Simulation summary

| compound | space group | system | functional | remark | result |
|---|---|---|---|---|---|
| monoclinic TiAs2O7 | C2/c, #15 | electrons as charge carriers | r2SCAN+SOC | - | largest ratio of power factor to scattering time at room temperature 11 ×10¹⁰ W/(m K² s); largest ratio of power factor to scattering time at 600 K 20 ×10¹⁰ W/(m K² s); largest ratio of power factor to scattering time at 900 K 22 ×10¹⁰ W/(m K² s) |
| Ba5Pt2O9 | P321 | at 600 K | r²SCAN | - | cubic anharmonic force as a percentage of the harmonic force at classical thermal displacements 24; percent of heat-carrying phonon scattering due to four-phonon processes 11; Wigner coherence term as a percentage of total κL 42 |
| hydrophilite (CaCl2) | - | - | r2SCAN+rVV10 | - | NN Ca–Cl separation 2.73 Å |
| orthorhombic magnesium zinc sulfide (MgZn2S3) | Cmc21, #36 | at 300 K | r²SCAN | - | cubic anharmonic force as a percentage of the harmonic force at classical thermal displacements 21; percent of heat-carrying phonon scattering due to four-phonon processes 10; Wigner coherence term as a percentage of total κL 1 |
| rhombohedral Zn4KSb3O12 | R3, #146 | hole-type charge carriers | HSE06+SOC | The holes are so heavy that they may hop rather than move in bands, which the calculation assumes | S (900 K, doping 1e+18 cm⁻³) 887 uV/K; S (900 K, doping 1e+19 cm⁻³) 688 uV/K; S (900 K, doping 1e+20 cm⁻³) 490 uV/K; S (900 K, doping 1e+21 cm⁻³) 291 uV/K |
| monoclinic ordered In0.125Al0.875N | Cm, #8 | Al 2p XPS peak, reference: aluminium, in space group 225 | r²SCAN | - | core-electron binding energy (CEBE) measured from the VB top 71.55 eV; chemical shift of the core level -1.15 eV; initial-state component of the XPS chemical shift -2.96 eV; final-state part of the XPS binding energy shift 1.80 eV |
| trigonal magnesium beryllium phosphide (MgBe2P2) | P-3m1, #164 | at 600 K | r²SCAN | - | phononic part of the thermal conductivity 6.0 W m-1 K-1; isotopically pure lattice thermal conductivity 6.1 W m-1 K-1; phonon thermal conductivity for a grain size of 100 nm 5.1 W m-1 K-1; thermal diffusivity of the lattice 2.2 mm²/s; volumetric specific heat at constant volume 2.73 MJ/(m³ K); heat-capacity-weighted anharmonic phonon linewidth as a percentage of frequency 2.8 |
| cubic zirconium rhodium boride (ZrRh3B) | Pm-3m, #221 | Zr 3d XPS peak, reference: zirconium, in space group 194 | r²SCAN | - | binding energy EB (EF = 0) 181.06 eV; chemical shift of the core level 2.26 eV; initial-state component of the XPS chemical shift 1.60 eV; final-state part of the XPS binding energy shift 0.67 eV |
| YMoO4 | C2/c | - | HSE06 | - | ion-clamped dielectric constant 4.66; index of refraction (n) 2.16; linear birefringence 0.169; below-gap reflectance 0.135; electronic contribution to the polarizability 9.59 Å³ per formula unit |
| orthorhombic TaW3 intermetallic | Immm, #71 | - | PBEsol+SOC | - | critical temperature for superconductivity with Coulomb parameter μ* = 0.10 0.00 K; critical temperature for superconductivity with Coulomb parameter μ* = 0.16 0.00 K |
| orthorhombic barium manganese ruthenium oxide (Ba4MnRuO8) | Cmmm, #65 | - | r2SCAN+U | - | dω/dP of the highest-frequency phonon 7.0 cm-1/GPa; Gruneisen parameter of the highest phonon mode 1.08; min. Grüneisen γ (modes ≥ 50 cm-1) 0.03; incompressibility 106 GPa |
| rhombohedral cadmium sulfide (CdS) | R3m, #160 | electrons as charge carriers | r2SCAN+SOC | - | largest ratio of power factor to scattering time at room temperature 1.6 ×10¹⁰ W/(m K² s); largest ratio of power factor to scattering time at 600 K 4.4 ×10¹⁰ W/(m K² s); largest ratio of power factor to scattering time at 900 K 7.9 ×10¹⁰ W/(m K² s) |
| Sr2ZnSbP | Cmc21 | - | r2SCAN+rVV10 | - | rms displacement of Sb along the a axis at 298 K 0.090 Å; r.m.s. amplitude of vibration of antimony parallel to the b axis at 298 K 0.099 Å; u_rms of Sb along c at 298 K 0.102 Å; rms displacement of P along the a axis at 298 K 0.088 Å; r.m.s. amplitude of vibration of phosphorus parallel to the b axis at 298 K 0.104 Å; u_rms of P along c at 298 K 0.096 Å |
| A-site-ordered perovskite V4Mn3CaO12 | - | - | r²SCAN | - | NN Mn–O separation 1.95 Å; NN V–O separation 1.96 Å; NN Ca–O separation 2.62 Å |
| monoclinic RbC3O3 | C2/m, #12 | - | r²SCAN | - | vibrational free energy F_vib at T = 50 K 111 meV/atom; vibrational free energy F_vib at T = 100 K 107 meV/atom; vibrational free energy F_vib at T = 200 K 95 meV/atom; vibrational free energy F_vib at T = 298 K 76 meV/atom; vibrational free energy F_vib at T = 600 K -11 meV/atom; vibrational free energy F_vib at T = 1000 K -174 meV/atom |
| rhombohedral scandium indium sulfide (Sc3InS6) | R3, #146 | hole-type charge carriers | HSE06+SOC | - | largest ratio of power factor to scattering time at room temperature 9.8 ×10¹⁰ W/(m K² s); largest ratio of power factor to scattering time at 600 K 28 ×10¹⁰ W/(m K² s); largest ratio of power factor to scattering time at 900 K 42 ×10¹⁰ W/(m K² s) |
| triclinic AlGaMgTe2Se2 | P1, #1 | at 600 K | r2SCAN+rVV10 | - | heat-carrier mean free path (median) 42 nm; v_median of heat-carrying phonons 2.0 km/s; median lifetime of the phonons responsible for heat conduction 20 ps |
| tetragonal Zr2Ni2InBi intermetallic | I-42d, #122 | at 600 K | r²SCAN | - | phononic part of the thermal conductivity 4.9 W m-1 K-1; isotopically pure lattice thermal conductivity 4.9 W m-1 K-1; phonon thermal conductivity for a grain size of 100 nm 3.5 W m-1 K-1; thermal diffusivity of the lattice 2.3 mm²/s; volumetric specific heat at constant volume 2.08 MJ/(m³ K); heat-capacity-weighted anharmonic phonon linewidth as a percentage of frequency 1.4 |
| hexagonal Ba5Ga5Sn intermetallic | P-6m2, #187 | - | PBEsol+SOC | - | electron-phonon coupling strength 0.49; Σλ_ν/λ for the three lowest phonon branches (ν = 1–3) 23 %; critical temperature for superconductivity 0.51 K; anisotropic superconducting transition temperature 0.56 K; McMillan Tc 0.59 K; critical temperature Tc estimated with the Allen–Dynes equation 0.60 K |
| rhombohedral calcium lanthanum hafnium oxide (CaLa2HfO6) | R3, #146 | - | r²SCAN | - | largest linear electro-optic coefficient 4.36 pm/V; (n³r)_max 38.1 pm/V; largest electro-optic n³r normalised to the permittivity along the field 1.71 pm/V |
| Ag2CdZn3Ga2S8 | P1 | - | r²SCAN | - | total (electronic + ionic) dielectric constant 9 |
| Sr2Al2O5 | Ima2 | - | r²SCAN | - | dominant Raman mode frequency 503 cm⁻¹; percent area of the most intense Raman band 31; scattering efficiency of the strongest Raman-active phonon 35 ×10⁻⁹ per cm per sr; Raman efficiency summed over all modes 110 ×10⁻⁹ per cm per sr; mean ε∞ 3.29 |
| ZnInGaTeSe3 | P1 | - | r2SCAN+rVV10 | - | largest phonon frequency in the Brillouin zone 256 cm⁻¹; highest zone-centre LO frequency 256 cm⁻¹; arithmetic mean of the phonon frequencies 142 cm⁻¹; Debye temperature from the mean lattice vibrational frequency 273 K; largest frequency gap in the phonon band structure 0 cm⁻¹; vibrational zero-point energy 26.5 meV/atom |
| tetragonal chromium zirconium tantalum oxide (CrZrTaO6) | P42nm, #102 | - | r2SCAN+U | - | root-mean-square displacement of Cr along one axis at 298 K 0.056 Å; root-mean-square displacement of Zr along one axis at 298 K 0.070 Å; root-mean-square displacement of Ta along one axis at 298 K 0.061 Å; root-mean-square displacement of O along one axis at 298 K 0.073 Å |